When Ba2B2O5 (P21/c) is calculated with r2SCAN shifted to the HSE06 gap, the onset of direct absorption at 1 per μm is 6.42 eV, the computed onset above band gap is 0.68 eV, the onset of direct absorption at 10 per μm is 7.13 eV, the direct absorption at 589 nm is 0.00 per μm and the efficiency of an ideal solar cell 0.5 μm thick by direct absorption is 0.0 %. When C4H8AgN3S (P21/m) is calculated with r2SCAN+rVV10 shifted to the HSE06 gap, the onset of direct absorption at 1 per μm is 4.77 eV, the computed onset above band gap is 0.04 eV, the onset of direct absorption at 10 per μm is 4.81 eV, the direct absorption at 589 nm is 0.00 per μm and the efficiency of an ideal solar cell 0.5 μm thick by direct absorption is 0.0 %.